Si-Si scission by H2O(l) (Si model cluster: Si(OH)<sub>3</sub>-SiH<sub>3</sub>) (associative pathway in pure water, 3 extra explicit H2O) was studied in ωB97M-V/SMD//B3LYP-D4 (remark: this method missed its lab check), where its Gibbs energy of the product complex relative to the separated reactants (25 °C) equals -102.5 kJ/mol.